Simulation summary

Task: estimate the HSEsol result for Al6As5P (No. 157) (remark: doubtful: it includes the strain energy of another functional's geometry).
Answer: energy relative to the composition-weighted average of AlP and AlAs in their P63mc forms 1.787 meV atom⁻¹